First-principles data

Formula & Symmetry & Case & Functional & Remark & Result \\
\hline
MoW & #129 & (100) surface, 11.1-Å-thick slab & HSE12s & - & electron work function 4.72 eV \\
AlPtMo$_3$Nb$_3$ & #146 & neutral Pt-on-Nb antisite defect (PtNb), 32-atom host supercell, chemical potentials taken from the elemental phases & PET-MAD-S 1.6 (machine-learned potential) & - & formation enthalpy 0.32 eV \\
RhSrO$_6$I & #149 & (11-20) surface, 10.4-Å-thick slab & hybrid DFT (HSE06) & - & ionization potential 6.77 eV \\
Te$_2$As$_2$Se & #166 & 2D sheet, 1-layer & LAK & doubtful: it includes the strain energy of another functional's geometry & enthalpy of formation 0.13 eV atom⁻¹ \\
ZnIrZr$_2$ & #11 & (100) surface, 10.1-Å-thick slab & DFT (r2SCAN) & - & specific surface energy 1.62 J/m² \\
MnLiKCl$_6$ & #149 & (11-20) surface, 9.3-Å-thick slab & r²SCAN+rVV10 & - & maximum atom-resolved spin moment 3.000 μB \\
pyrochlore iridate Ir$_2$Y$_2$O$_7$ & - & Cl-on-O substitution (ClO) (next to 2 Ir), substituted fraction x = 1/28 & DFT (r2SCAN) & - & lattice parameter a 10.24 Å; average nearest-neighbor distance at the 2-coordinate dopant site 2.199 Å; atomic volume change ΔΩ/Ω$_0$ 2.515 % \\
Bi$_4$S$_2$TeSeCl$_4$ & #8 & - & PET-OMAD-S+D3(BJ) (machine-learned potential) & - & bulk modulus 30 GPa \\
ZrK$_2$F$_6$ & #15 & (010) surface, 11.4-Å-thick slab & HISS & - & theoretical bandgap energy 8.97 eV \\
In$_2$Sc$_3$YN$_6$ & #5 & O-on-N substitution (ON) (site 1 of 3), substituted fraction x = 1/18 & r²SCAN+D3(BJ) & doubtful: it includes the strain energy of another functional's geometry & energy of substitution -2.22 eV \\
Mo$_2$S$_3$Te & #10 & 2D sheet, 3L & HSE06+D3 & - & cleavage energy E$_{cl}$ 0.37 J/m² \\
In$_2$AsBi & #122 & Cd-on-In substitution (CdIn), substituted fraction x = 1/16 & DFT (PBEsol) & doubtful & total spin magnetic moment of the cell 0.325 μB; maximum atom-resolved spin moment 0.028 μB \\
KClF$_2$ & #166 & (11-20) surface, 13.0-Å-thick slab & HSEsol & - & ionization potential 7.52 eV \\
ZnRhMg & #107 & Li-on-Mg substitution (LiMg), substituted fraction x = 1/9 & PET-MAD-S 1.6 (machine-learned potential) & - & energy of substitution 0.38 eV \\
Ag2AlF5 & Immm & - & hybrid DFT (HSE06) & - & theoretical min. direct gap 3.751 eV \\
PtK$_2$IBr$_3$ & #38 & - & DFT-LDA & doubtful: it includes the strain energy of another functional's geometry & energy of mixing ΔE$_{mix}$ (reference states: K$_2$PtBr$_4$ and K$_2$PtI$_4$, both in space group P4/mmm) 1.086 meV atom⁻¹ \\